SnSi₂N₄ (Pm, no. 6) by r²SCAN → max. Γ phonon freq. (computed cell) 1017 1/cm
Fe₃CoIr₃In (Pmmm, no. 47) by SevenNet-l3i5 (machine-learned potential) → max. Γ phonon freq. (computed cell) 256.6 1/cm
Ga₆Te₃SeS₂, two-dimensional structure by PET-OMat-S (machine-learned potential) → max. Γ phonon freq. (computed cell) 289.0 1/cm
AlSb (F4̄3m, no. 216) by LAK → max. Γ phonon freq. (computed cell) 339.2 1/cm
CuAgBr₂ (P4̄m2, no. 115) by vdW-DF-cx → max. Γ phonon freq. (computed cell) 172.0 1/cm
ordered HgTe₀.₂₅Se₀.₇₅ (P4̄3m, no. 215) by GGA-PBE → max. Γ phonon freq. (computed cell) 148.0 1/cm, energy relative to the composition-weighted average of HgSe and HgTe in their F4̄3m forms 8.234 meV/atom
ordered Ba₁.₅Sr₀.₅AlNbO₆ (I4mm, no. 107) by SevenNet-l3i5 (machine-learned potential) → max. Γ phonon freq. (computed cell) 826.4 1/cm, energy relative to the composition-weighted average of Sr₂AlNbO₆ and Ba₂AlNbO₆ in their P4/mmm forms 1.865 meV/atom
InGaBAl₃N₆ (Cm, no. 8) by PET-OMat-S (machine-learned potential) → max. Γ phonon freq. (computed cell) 965.9 1/cm
InAg₂Sb (Pmm2, no. 25) by PET-OMAD-S (machine-learned potential) → max. Γ phonon freq. (computed cell) 145.2 1/cm
β-Ge₃N₄ (P6₃/m, no. 176) by r²SCAN → max. Γ phonon freq. (computed cell) 916.4 1/cm
ordered Sc₀.₂₅In₀.₇₅N (Pm3̄m, no. 221) by r²SCAN → max. Γ phonon freq. (computed cell) 510.7 1/cm, energy relative to the composition-weighted average of ScN and InN in their Fm3̄m forms 46.33 meV/atom
ordered Ba₀.₇₅Sr₀.₂₅ZrO₃ (Im3̄m, no. 229) by SevenNet-0+D3(BJ) (machine-learned potential) → max. Γ phonon freq. (computed cell) 786.8 1/cm
Al₃BN₄ (P4̄3m, no. 215) by r²SCAN → max. Γ phonon freq. (computed cell) 785.9 1/cm, energy relative to the composition-weighted average of BN and AlN in their F4̄3m forms 227.5 meV/atom
AlB₃N₄, two-dimensional structure by GGA-PBEsol → max. Γ phonon freq. (computed cell) 1273 1/cm
Pb2SeS (P4/mmm) by GGA-PBE → max. Γ phonon freq. (computed cell) 94.71 1/cm
ordered BaMo₀.₅W₀.₅O₄ (I4̄, no. 82) by GGA-PBE → max. Γ phonon freq. (computed cell) 904.4 1/cm, energy relative to the composition-weighted average of BaWO₄ and BaMoO₄ in their I41/a forms 0.136 meV/atom
Li₈SO₃ (Pm3̄m, no. 221) by GGA-PBE → max. Γ phonon freq. (computed cell) 723.3 1/cm
Na2Sr6BiSbO12 (R-3) by GGA-PBE → max. Γ phonon freq. (computed cell) 592.6 1/cm, energy relative to the composition-weighted average of NaSr₃BiO₆ and NaSr₃SbO₆ in their R3̄c forms 1.375 meV/atom
ZnCd₅S₆ (P31m, no. 157) by GGA-PBEsol → max. Γ phonon freq. (computed cell) 309.7 1/cm, energy relative to the composition-weighted average of ZnS and CdS in their P63mc forms 4.637 meV/atom
Sc3AlGaN5 (Imm2) by PET-OMat-S (machine-learned potential) → max. Γ phonon freq. (computed cell) 662.2 1/cm
ordered ZnSnAs₁.₅P₀.₅ (C2, no. 5) by GGA-PBEsol → max. Γ phonon freq. (computed cell) 320.6 1/cm, energy relative to the composition-weighted average of ZnSnAs₂ and ZnSnP₂ in their I4̄2d forms 1.988 meV/atom
Li₂MgC₂O₆ (R3̄, no. 148) by GGA-PBE → max. Γ phonon freq. (computed cell) 1404 1/cm
ordered Cs₀.₂₅K₀.₂₅Na₀.₅ (P4/mmm, no. 123) by PBE+D3(BJ) (remark: doubtful) → max. Γ phonon freq. (computed cell) 98.29 1/cm
ZrTi2Se6, sheet by GGA-PBE → max. Γ phonon freq. (computed cell) 279.6 1/cm